DFT results

r2SCAN meta-GGA run on SnK (I4₁/acd, tetragonal) finished: mean electron effective mass = 0.52 electron masses
r²SCAN+U run on monazite cerous phosphate finished: mean electron effective mass = 29.00 electron masses
r2SCAN meta-GGA run on NbAlBa₂S₆ (R-3m, rhombohedral) finished: mean electron effective mass = 0.46 electron masses
r²SCAN+U+rVV10 run on CoK₂Br₄ (P2₁/m, monoclinic) finished: mean electron effective mass = 32.00 electron masses
r2SCAN meta-GGA run on BaSbP₂O₈ (P-3, trigonal) finished: mean electron effective mass = 3.30 electron masses
r²SCAN+rVV10 run on Rb₆I₅Br (C2/m, monoclinic) finished: mean electron effective mass = 0.35 electron masses
r²SCAN+rVV10 run on BiTlP₂Se₆ (P2₁/c, monoclinic) finished: mean electron effective mass = 0.81 electron masses
r2SCAN meta-GGA run on Ra2CuPoO6 (I4/mmm) finished: mean electron effective mass = 0.45 electron masses
r²SCAN+rVV10 run on CdSb2 (Pna21) finished: mean electron effective mass = 0.17 electron masses
r²SCAN+rVV10 run on AgLaCa₂Te₄ (P2/m, monoclinic) finished: mean electron effective mass = 0.45 electron masses
r2SCAN meta-GGA run on PtSr₂O₃ (Immm, orthorhombic) finished: mean electron effective mass = 0.42 electron masses
r2SCAN meta-GGA run on orthorhombic zinc metasilicate pyroxene finished: mean electron effective mass = 0.43 electron masses
r2SCAN meta-GGA run on wadeite-type HfRb₂Si₃O₉ finished: mean electron effective mass = 0.46 electron masses
r2SCAN meta-GGA run on CaTlLiO₃ (P2₁/m, monoclinic) finished: mean electron effective mass = 0.37 electron masses
r²SCAN+U run on RhCoAgF₆ (P312, trigonal) finished: mean electron effective mass = 3.70 electron masses
r²SCAN+rVV10 run on SiC2N6H12F6 (C2/m) finished: mean electron effective mass = 1.00 electron masses
r²SCAN+rVV10 run on GaCs₄Br₇ (C2, monoclinic) finished: mean electron effective mass = 1.70 electron masses
r2SCAN meta-GGA run on EuYGe2O7 (C2) finished: mean electron effective mass = 16.00 electron masses
r2SCAN meta-GGA run on KAtF₂ (R-3m, rhombohedral) finished: mean electron effective mass = 0.84 electron masses
r²SCAN+U run on V₂LaSr₃O₈ (Amm2, orthorhombic) finished: mean electron effective mass = 1.90 electron masses
r²SCAN+rVV10 run on C6H8CdN10S2 (P21/c) finished: mean electron effective mass = 3.80 electron masses
r²SCAN+U run on NaUO3 (R3c) finished: mean electron effective mass = 3.60 electron masses
r2SCAN meta-GGA run on MgLi₂N₂H₂ (Pbcn, orthorhombic) finished: mean electron effective mass = 0.41 electron masses
r²SCAN+rVV10 run on C₁₀H₇Br₅O₂ (Cc, monoclinic) finished: mean electron effective mass = 2.50 electron masses
r2SCAN meta-GGA run on Ac₂NHTe (I-4m2, tetragonal) finished: mean electron effective mass = 0.59 electron masses
r2SCAN meta-GGA run on Fr2KGdF6 (P-1) finished: mean electron effective mass = 1.20 electron masses
r²SCAN+rVV10 run on CaGa2Br6 (R3) finished: mean electron effective mass = 1.10 electron masses
r2SCAN meta-GGA run on RhRb₂O₄ (C2/m, monoclinic) finished: mean electron effective mass = 22.00 electron masses
r2SCAN meta-GGA run on RhInCa₂O₆ (P2₁/c, monoclinic) finished: mean electron effective mass = 5.00 electron masses
r2SCAN meta-GGA run on OsPS (P2₁/c, monoclinic) finished: mean electron effective mass = 1.10 electron masses
r²SCAN+U+rVV10 run on RbCrGe2Cl8 (P-3) finished: mean electron effective mass = 3.60 electron masses
r²SCAN+U run on Ru₂MnBa₃O₉ (P-3m1, trigonal) finished: mean electron effective mass = 6.70 electron masses